Simulation summary

Formula	Symmetry	Case	Theory	Remark	E_f [eV per atom]	experiment
AsSe₃S₂F	P1, no. 1	-	rVV10	-	-0.39	-
Zr2Nb4C3	P-3m1	-	r2SCAN+SOC	-	-0.62	-
Ba2ScZrO6	Fm-3m	-	TM	-	-3.20	-
BaMgPd₂Zn	I4̄m2, no. 119	-	LDA	doubtful: it includes the strain energy of another functional's geometry	-0.50	-
BaCuGe	P6̄m2, no. 187	-	mBEEF	-	-0.41	-
IrGa₂	Immm, no. 71	-	MACE-MPA-0 (machine-learned potential)	-	-0.38	-
ordered Hg₀.₄Zn₀.₆S₀.₈Se₀.₂	I4̄m2, no. 119	-	PBEsol	-	-0.55	-
Cs₂SeSO₅	P1, no. 1	-	HSE06	-	-1.40	-
ScZrP2	R-3m	-	PBEsol	-	-1.53	-
InGdPtGe₂	I4̄m2, no. 119	-	HSE06	-	-0.54	-
Ti₂Ge	P4/nmm, no. 129	-	rev-vdW-DF2	-	-0.62	-
VPtS₃Te	P3m1, no. 156	-	rVV10	-	-0.54	-
Ti3C2N	P-3m1	-	r2SCAN-L	doubtful: it includes the strain energy of another functional's geometry	-1.33	-
ScTi	P3̄m1, no. 164	periodic 2/2 multilayer	PBEsol	-	0.08	-
Zr2GaC	R-3m	-	PET-MAD-S 1.6 (machine-learned potential)	-	-0.85	-
YLuGe₂O₇	C2, no. 5	-	MACE-MPA-0 (machine-learned potential)	-	-2.80	-
ZrOsIrAl	F4̄3m, no. 216	-	PET-OMAD-S (machine-learned potential)	-	-0.69	-
Fe5Si	Cmmm	-	PET-OMat-S (machine-learned potential)	-	-0.18	-
NbPd2	Immm	-	HSE06	doubtful: it includes the strain energy of another functional's geometry	-0.54	-
Na₃InI₅Cl	P1, no. 1	-	r²SCAN	-	-1.33	-
Y₂HfN₃	I4/mmm, no. 139	-	r²SCAN	-	-1.94	-
TiZr₂V	F4̄3m, no. 216	-	PBEsol	-	0.21	-
BaPdO₃	R3̄, no. 148	-	AM05	doubtful: it includes the strain energy of another functional's geometry	-1.22	-
NbVMoO₈	Cm, no. 8	-	r²SCAN	-	-2.43	-
Cd₃Mg₃S₂Se₄	P3m1, no. 156	-	vdW-DF3-opt1	-	-1.02	-
strontium monoaluminate (SrAl₂O₄)	Pnma, no. 62	-	MACE-MPA-0 (machine-learned potential)	-	-3.02	SrAl2O4 (P21): formation enthalpy = -2340.5 kJ/mol (298 K)
ZrTaHf₂	Fm3̄m, no. 225	-	r²SCAN	-	0.20	-
TlCdInI₃Br₃	P1, no. 1	-	LDA	doubtful: it relaxed to a cell whose proportions differ from the given one's by over 8%	-1.18	-
Ge₂N₂S	I4/mmm, no. 139	-	r2SCAN+SOC	-	0.26	-
Nb₃VC₂N₂	R3̄m, no. 166	-	r²SCAN	-	-0.89	-
ordered MgSn₀.₅Ge₀.₅O₃	R3, no. 146	-	r²SCAN	-	-2.31	-
Rb2Ba2AsSb	P4mm	-	r²SCAN	-	-0.92	-